We ran LDA on an antiparallel bilayer of WSi2N4 in AbBcBbA CbBaBbC stacking (sites lettered from the bottom, anions in capitals) (remark: not checked against measurements) and found that its energy relative to AbBcBbA BaAcAaB stacking is 40.28 meV per unit cell, its interlayer gap Δz between the interfacial atomic planes is 3.187 Å, its ω_shear (rigid layers) is 5.6 cm⁻¹ and its layer-breathing mode (LBM) frequency for rigid layers is 19.6 cm⁻¹.